compound & symmetry & theory & result \\
\hline
Cu2AsF6 & C2/c & HSE06 & computed VBM–CBM gap 0.0 eV \\
hexagonal BaPd$_3$Cu$_2$ & P6/mmm, No. 191 & r2SCAN & Fermi-level DOS projected onto Ba 5d orbitals (per eV per Ba atom) 0.11; Fermi-level DOS projected onto Pd 4d orbitals (per eV per Pd atom) 0.32; Fermi-level DOS projected onto Cu 3d orbitals (per eV per Cu atom) 0.081 \\
tetragonal LaRh$_2$Al$_9$ & I4$_1$/amd, No. 141 & r2SCAN & elastic stiffness C11 212 GPa; elastic stiffness C12 69.6 GPa; elastic stiffness C13 77.0 GPa; elastic stiffness C33 158 GPa; elastic stiffness C44 46.8 GPa; elastic stiffness C66 73.5 GPa \\
C2H9N5O7 & P-1 & r2SCAN+rVV10 & electron occupation of the 2p subshell per carbon atom 2.5; VBM-referenced center of mass of the occupied C 2p partial DOS -5.69 eV; electron occupation of the 1s subshell per hydrogen atom 0.5; VBM-referenced center of mass of the occupied H 1s partial DOS -7.54 eV; electron occupation of the 2p subshell per oxygen atom 4.5; VBM-referenced center of mass of the occupied O 2p partial DOS -3.75 eV \\